Calculated properties

r²SCAN predicts that Sr3Ir2C (C2/c, no. 15) has a D(EF) of 0.49 per eV per atom.
r²SCAN gives Sc2Cu2Sn (Cmmm, no. 65) a D(EF) of 0.80 per eV per atom.
r²SCAN gives LaPd6Sn4 (P-6m2) a D(EF) of 0.52 per eV per atom.
r²SCAN predicts that Np3(SH)S5 (Cmc21, no. 36) has a D(EF) of 0.40 per eV per atom.